r²SCAN+rVV10 run on LiIr [P63/mmc] finished: calculated density = 12.58 g/cc, energy relative to competing phases = 25 meV atom⁻¹, energy of cohesion = 4.81 eV/atom, DOS at the Fermi level = 0.53 per eV per atom
DFT (r2SCAN) run on Ca1 Ge1 Hf2 O7 [Cmcm] finished: calculated density = 7.75 g/cc, energy relative to competing phases = -12 meV atom⁻¹, energy of cohesion = 6.74 eV/atom
r²SCAN+rVV10 run on Ag1 Cl4 Nd1 [I41/a] finished: calculated density = 4.29 g/cc, energy relative to competing phases = 39 meV atom⁻¹
DFT (r2SCAN) run on Pd6 Se1 [P4/mmm] finished: calculated density = 10.70 g/cc, energy relative to competing phases = 25 meV atom⁻¹, energy of cohesion = 3.97 eV/atom, DOS at the Fermi level = 0.59 per eV per atom
r²SCAN+rVV10 run on Cd1 Tb2 Te4 [Fd-3m] finished: calculated density = 6.33 g/cc, energy relative to competing phases = 24 meV atom⁻¹
r²SCAN+rVV10 run on ordered AlSb0.75As0.25 [P-43m] finished: calculated density = 4.14 g/cc, energy relative to competing phases = 25 meV atom⁻¹, energy of cohesion = 3.61 eV/atom
DFT (r2SCAN) run on SmPd6Ge4 [P-6m2] finished: calculated density = 9.90 g/cc, energy relative to competing phases = 0 meV atom⁻¹, DOS at the Fermi level = 0.44 per eV per atom
DFT (r2SCAN) run on Dy2 O2 S1 [P-3m1] finished: calculated density = 7.91 g/cc, energy relative to competing phases = -115 meV atom⁻¹; vs experimental value: density = 7.88 g/cm³ (X-ray)
DFT (r2SCAN) run on ordered In0.5Al0.5Se0.375S0.625 [Cc] finished: calculated density = 3.72 g/cc, energy relative to competing phases = 60 meV atom⁻¹, energy of cohesion = 3.78 eV/atom
DFT (r2SCAN) run on Al1 B4 H1 N4 O6 Si2 [P-1] finished: calculated density = 2.55 g/cc, energy relative to competing phases = 17 meV atom⁻¹, energy of cohesion = 6.40 eV/atom
r²SCAN+rVV10 run on MgScInS4 [P2/c] finished: calculated density = 3.38 g/cc, energy relative to competing phases = 19 meV atom⁻¹, energy of cohesion = 4.53 eV/atom
DFT (r2SCAN) run on Ca3 Li4 N6 Si2 [C2/m] finished: calculated density = 2.86 g/cc, energy of cohesion = 4.53 eV/atom
DFT (r2SCAN) run on Mn3Ta7O20 [Cmmm] finished: calculated density = 8.24 g/cc, energy relative to competing phases = 22 meV atom⁻¹, energy of cohesion = 6.95 eV/atom, DOS at the Fermi level = 0.09 per eV per atom
DFT (r2SCAN) run on Al6 Mo1 Re2 [C222] finished: calculated density = 7.97 g/cc, energy relative to competing phases = 89 meV atom⁻¹, energy of cohesion = 4.98 eV/atom, DOS at the Fermi level = 0.38 per eV per atom
DFT (r2SCAN) run on Bi1 Ce3 Ge4 O16 [C222] finished: calculated density = 6.01 g/cc, energy relative to competing phases = 76 meV atom⁻¹, energy of cohesion = 5.51 eV/atom
DFT (r2SCAN) run on Ga2 O8 Sb1 Ta1 [C2/c] finished: calculated density = 7.43 g/cc, energy relative to competing phases = 13 meV atom⁻¹, energy of cohesion = 5.43 eV/atom